We ran r2SCAN + SOC on Sc3Co2In3 (space group P-62m) and found that its orbital moment μ_L of Sc with magnetisation parallel to [210] is -0.003 Bohr magnetons, its orbital moment μ_L of Co with magnetisation parallel to [210] is 0.062 Bohr magnetons, its m_orb(Sc) for M ∥ c is -0.002 Bohr magnetons and its m_orb(Co) for M ∥ c is 0.074 Bohr magnetons.